{"formula": "La₉Sb₅O₅", "sg": "P4/n", "xc": "r2SCAN+rVV10", "reflectance at 450 nm [%]": 33, "reflectance at 550 nm [%]": 34, "reflectance at 633 nm [%]": 32, "reflectance at 650 nm [%]": 31}
{"formula": "Ca₅In₂", "sg": "Ibam", "xc": "r2SCAN meta-GGA", "(ρλ)_max (worst transport axis) [×10⁻¹⁶ Ω m²]": 213}